Computed values

clean RuAl(110) surface, surface Al atom (bonded to 6 Ru and 3 Al, and to C and S of the adsorbate; 0.2 Å below the adsorbate-free surface's top heavy atom) beside reacted thiophene (rearranged), adsorbate coverage of 1.00 per nm² | r2SCAN+rVV10 (remark: other products may be lower) | shortest Al–Ru bond length 2.41 Å | largest bonded Al–Ru distance 2.63 Å | length of the shortest aluminum–aluminum bond 2.80 Å | upper end of the Al–Al bond-length range 2.94 Å | Al(surface)-C(adsorbate) bond distance 2.12 Å | Al(surface)-S(adsorbate) bond distance 2.37 Å